Q: What does optB88-vdW//rev-vdW-DF2 give for the reaction Ru(CH2CHCHCH2)(PhEt)* → Ru(PhEt)* + CH2CHCHCH2* on Ru(0001) precovered with 3.8 NH per nm² (1.59 nm² cell, PhEt: ethylbenzene) (remark: the same calculation in rev-vdW-DF2 missed its lab check on clean surfaces' barriers; the barrier may be far too high, as the path may not begin at the reactant's lowest pose; DFT didn't follow the whole path)?
A: The energy of the transition state relative to the gas-phase reactant is -1.55 eV and the energy of the transition state less that on the clean surface, both relative to the gas is 1.11 eV.

Task: estimate the RPBE//rev-vdW-DF2 result for the reaction Ir(EtCp)(chd)* → Ir(cyclo[CH2CHCHCHCHCH])(EtCp)* + H* on Ir(211) precovered with 1.6 (EtCp) per nm² (1.82 nm² cell, chd: 1,3-cyclohexadiene).
Answer: energy of the transition state relative to the gas-phase reactant 1.89 eV

Q: What does RPBE//rev-vdW-DF2 give for CH3CH2OH* → CH3CH2O* + H* on Mo(110), 1.1 C6H5CH3 per nm² precoverage (supercell area of 1.75 nm²) (remark: any barrier to entering the layer is left out)?
A: The energy of the transition state relative to the gas-phase reactant is 0.25 eV.

Task: estimate the rev-vdW-DF2 result for the reaction Ru(chd)(CO)3* → Ru(CO)3* + chd* on Al-terminated RuAl(100) precovered with 14.9 Al per nm² (1.61 nm² cell, chd: 1,3-cyclohexadiene) (remark: this method missed its lab check on clean surfaces' barriers; the layer is metastable; DFT didn't follow the whole path).
Answer: energy of the transition state relative to the gas-phase reactant -0.64 eV

Task: estimate the r²SCAN+rVV10//rev-vdW-DF2 result for the reaction (CH3)2NNH2* → N(CH3)2* + NH2* on Rh(111) precovered with 9.9 F per nm² (1.01 nm² cell) (remark: the same calculation in rev-vdW-DF2 missed its lab check on clean surfaces' barriers; the barrier may be too high, as the path starts above the reactants' lowest state; any barrier to entering the layer is left out; the slab's lower magnetic state isn't used).
Answer: energy of the transition state relative to the gas-phase reactant -1.90 eV

Q: What does RPBE//rev-vdW-DF2 give for the reaction SiHCl3* → SiHCl2* + Cl* on Ni/Si-terminated NiSi(111) precovered with 0.6 iPr-dad per nm² (1.54 nm² cell, iPr-dad: 1,4-diisopropyl-1,4-diazabutadiene) (remark: the path may rise further; any barrier to entering the layer is left out; only an estimate, as no saddle converged)?
A: The energy of the transition state relative to the gas-phase reactant is 0.73 eV.

Task: estimate the optB88-vdW//rev-vdW-DF2 result for the reaction Ni(iPr-amd)2* → Ni(iPr-amd)* + iPr-amd* on Al/Ni-terminated NiAl(110) precovered with 2.4 CH3 per nm² (1.64 nm² cell, iPr-amd: N,N'-diisopropylacetamidinate) (remark: the same calculation in rev-vdW-DF2 missed its lab check on clean surfaces' barriers; any barrier to entering the layer is left out; only an estimate, as no saddle converged).
Answer: energy of the transition state relative to the gas-phase reactant -2.12 eV